DFT results

* K<sub>2</sub>Mo<sub>3</sub>S<sub>3</sub> [No. 187]: r2SCAN+rVV10 formation energy from the elements -0.86 eV atom⁻¹
* Y<sub>6</sub>Cu<sub>5</sub>Si<sub>7</sub> [No. 189]: GGA-PBEsol formation energy from the elements -0.76 eV atom⁻¹